DFT results

Task: estimate the PBE0 result for Ag2In4BiSbSe4 (C222).
Answer: mean atomic volume 30.9 A^3/atom

Task: estimate the LAK result for Sn2BiSbTe5 (P1).
Answer: computed band gap Eg 0.00 eV